Compound & System & Method & Remark & Binding energy (positive if bound) relative to interstitial F 5.1 Å into the Al0.25Ga0.75N (Fermi level at mid-gap of Al0.25Ga0.75N) [eV] & Binding energy (positive if bound) relative to interstitial F 5.1 Å into the Al0.25Ga0.75N (Fermi level at the CBM of Al0.25Ga0.75N) [eV] \\
\hline
an N vacancy with added F near the interface of Al2O3 on Al0.25Ga0.75N(0001) & 1.5 Å into the Al0.25Ga0.75N from interface 1, the Ga face, (0001), of Al0.25Ga0.75N against Al2O3 & r2SCAN meta-GGA & one site in one model; the defect moves or rebonds away from this site; not checked against measurements & 3.23 & 2.32 \\